{"formula": "nickel cobalt sulfide (NiCo2S4)", "sg": "I41/amd, no. 141", "case": "Pd_{Ni} center, substituted fraction x = 1/4", "xc": "r²SCAN", "density of states within about 0.4 eV of the Fermi energy [states/eV per atom]": 0.539}